DFT results

Q: What does PBEsol give for Mo16AgAu [C2/m, #12] (+1.6% [100] uniaxial strain, lateral dimensions fixed)?
A: The density of states within about 0.4 eV of the Fermi level is 0.868 states/eV per atom, the energy relative to the unstrained cell is 3.734 meV/atom and the uniaxial stress, positive in tension is 4.762 GPa.

Q: What does PBEsol give for SnCd3Se4 [Cmmm]?
A: The density of states within about 0.4 eV of the Fermi level is 0.154 states/eV per atom and the energy relative to the I4/mmm order is -1.367 meV/atom.